- Rb₃AuAt₂ in Immm: r2SCAN+rVV10 E_f -1.05 eV atom⁻¹
- EuLuAgTe₃ in Cmcm: r2SCAN+rVV10 E_f -1.32 eV atom⁻¹
- Na₃(CO₃)₂ in Pnnm: r2SCAN E_f -1.69 eV atom⁻¹
- Na₂Pb₃HfS₆ in C2/m: r2SCAN E_f -1.16 eV atom⁻¹
- CsKTlCl₃ in P2₁/m: r2SCAN+rVV10 E_f -1.90 eV atom⁻¹
- GaF3 in Pm-3m: r2SCAN E_f -2.87 eV atom⁻¹; vs experimental value: GaF3 (R-3c): formation enthalpy -278 kcal/mol, or -3.01 eV/atom (single crystal, 298 K)
- iron oxyfluoride (FeOF) in I4₁/a: r2SCAN+U E_f -2.11 eV atom⁻¹
- Pd₁₆SbP₅ in P-1: r2SCAN E_f -0.48 eV atom⁻¹
- Mo2CrGe in P42/mmc: r2SCAN E_f -0.07 eV atom⁻¹
- MgTaNi₄ in F-43m: r2SCAN E_f -0.20 eV atom⁻¹
- Rb₃KMg₂Sn₂ in Pm: r2SCAN E_f -0.23 eV atom⁻¹
- YZrCo6B4 in Pmmm: r2SCAN E_f -0.44 eV atom⁻¹
- PrSi in Pnma: r2SCAN E_f -0.81 eV atom⁻¹
- Cu₂NpIrO₈ in Cmmm: r2SCAN E_f -1.46 eV atom⁻¹
- Y₂CrGaC in P4/mmm: r2SCAN E_f -0.45 eV atom⁻¹
- Pd7ZnSb2As2 in I4/mmm: r2SCAN E_f -0.35 eV atom⁻¹